Simulation summary

According to rev-vdW-DF2, a MoSc₅N₆(010) slab in C2/m (4.7 Å thick) (remark: doubtful: it includes the strain energy of another functional's geometry) has a γ_surf of 3.00 J/m2. According to GGA-PBEsol, a (001) film of WCr2 (about 13 Å thick, with Mn for the outermost Cr) has an electronic DOS in a window of about ±0.2 eV centered on the Fermi energy of 0.807 states/eV per atom. At the r²SCAN level, substitutional vanadium on the In site (6-fold site) in In₃Pd₂ in P3̄m1 (substitution level 1/18) (remark: doubtful) shows a substitution energy E_sub of 1.27 eV. According to r²SCAN, the (010) surface of Ca2MnBiO6 in C2/m (11.1 Å film) (remark: not the ground state) has an electronic DOS in a window of about ±0.2 eV centered on the Fermi energy of 0.130 states/eV per atom, a spin polarization P close to the Fermi level of 41.60 % and a maximum local spin moment of 2.709 Bohr magnetons. According to GGA-PBEsol, an Ag₄Au₃(001) slab in C2/m (12.5 Å thick) has a calculated E_g of 0.00 eV. At the r2SCAN+D3(BJ) level, substitutional Te on the Cu site in orthorhombic CuGeO₃ in Pmma (substitution level 1/8) (remark: not the ground state) shows a maximum local spin moment of 0.691 Bohr magnetons. At the HSE level, an InCuHf₂(100) slab in I4/mmm (8.8 Å thick) shows a calculated E_g of 0.00 eV. At the BEEF-vdW level, a Hf₂MgC(112̄0) slab in R3m (8.1 Å thick) (remark: doubtful: it includes the strain energy of another functional's geometry) shows a γ_surf of 2.01 J/m2. At the r²SCAN level, substitutional Al on the Fe site in Ga₅Fe in I4/mcm (substitution level 1/8) (remark: doubtful) shows a total spin moment m_s of the cell of 10.63 Bohr magnetons. At the LDA level, RuNbTa in Fmm2 shows an excess enthalpy over a mechanical mixture of I4/mmm Ta₂Ru and I4/mmm Nb₂Ru of -2.109 meV atom⁻¹. In the lab, undoped NbLiO3 (trigonal, R3c) shows a band gap of 4.2 eV (single crystal). At the HSE12s level, substitutional Rh on the Li site in ferroelectric NbLiO₃ (substitution level 1/14) shows a calculated largest energy gap near the Fermi level of 2.660 eV, a calculated HOMO-LUMO gap of 2.660 eV, a total spin moment m_s of the cell of 2 Bohr magnetons and a maximum local spin moment of 1.659 Bohr magnetons. According to MS0, substitutional Al on the Sn site in SnGeO₄ in Cmmm (doped with 25% aluminum) (remark: doubtful) has a total spin moment m_s of the cell of 0.185 Bohr magnetons and a maximum local spin moment of 0.063 Bohr magnetons. At the r2SCAN+D3(BJ)-ATM level, CdRb₂FCl₃ in Immm shows a conduction-band effective mass of 0.48 m₀. According to r²SCAN, a W₅Ta(110) slab in C2/m (9.0 Å thick) has a γ_surf of 4.01 J/m2. According to MACE-MPA-0 (machine-learned potential), NbAg₆SbSe₆Te₂ in R3m has a maximum zone-centre phonon frequency ω_max of the modelled cell of 264.3 cm-1 and an excess enthalpy over a mechanical mixture of R3m Ag₃NbSe₃Te and R3m Ag₃SbSe₃Te of 0.364 meV atom⁻¹. At the r²SCAN level, Al₂AgNi in Fm3̄m shows an electronic DOS in a window of about ±0.4 eV centered on the Fermi energy of 0.255 states/eV per atom and an excess enthalpy over a mechanical mixture of Pm3̄m NiAl and Pm3̄m AgAl of 42.78 meV atom⁻¹. According to HSE12s, a film, in (101) orientation, of PtNb₂ (thickness ~12 Å, Hf replacing the outermost Nb atoms) has a work function Φ of 4.01 eV. At the MACE-MPA-0+D3(BJ) (machine-learned potential) level, BiSbTe₂O₇ in C2 shows a formation energy from the elements of -1.36 eV atom⁻¹. At the r2SCAN+D3(BJ) level, Ti₂ZrHfSe₈ in C2/m shows a mean interlayer spacing ⟨d⟩ of 6.101 Å. At the r²SCAN level, BiHfSr₂O₆ in C2/m shows a D_calc of 7.468 g cm⁻³, an average nearest-neighbor distance ⟨d_NN⟩ of 2.171 Å, a unit-cell edge length a of 10.18 Å, a unit-cell parameter b of 5.917 Å, a lattice parameter c of 5.948 Å and a β angle of the conventional unit cell of 125.2 deg. According to r²SCAN, substitutional Y on the Ca site in Mg₉Ca₂Sr in R3̄m (substitution level 1/8) has an electronic DOS in a window of about ±0.4 eV centered on the Fermi energy of 0.573 states/eV per atom. At the HSE level, an Ir₃Ta(0001) slab in R3̄m (11.1 Å thick) (remark: doubtful: it includes the strain energy of another functional's geometry) shows a γ_surf of 3.03 J/m2. At the PBEsol+D3(BJ) level, a NpAsS(100) slab in P4/nmm (9.5 Å thick) shows a calculated E_g of 0.00 eV. At the r²SCAN level, an InCu₄Mn(101̄0) slab in P6₃mc (4.2 Å thick) shows a work function Φ of 4.19 eV.